First-principles data

With PBE+D3, we obtain for bromine substituting for sulfur (BrS) in La2Sb2TeS (space group P4/nmm) (1 in every 4 substituted) (remark: doubtful: it includes the strain energy of another functional's geometry) an energy of substitution of 0.33 eV.
With PET-MAD-S 1.6 (machine-learned potential), we obtain for germanium substituting for arsenic (GeAs) (site 2 of 2) in ordered InP0.6As0.4 (space group Cm) (1 in every 6 substituted) an energy of substitution of 1.46 eV.
With PBEsol+D3(BJ), we obtain for aluminum substituting for tin (AlSn) in Mg2SnSiN4 (space group C2) (1 in every 4 substituted) (remark: doubtful: it includes the strain energy of another functional's geometry) an energy of substitution of -1.05 eV.
Calculations on Sn substituting for P (site 1 of 2) in Zn3P2 (space group Ia-3) (1 in 16) with PBEsol+D3 (remark: doubtful: it includes the strain energy of another functional's geometry) yield an energy of substitution of 1.75 eV.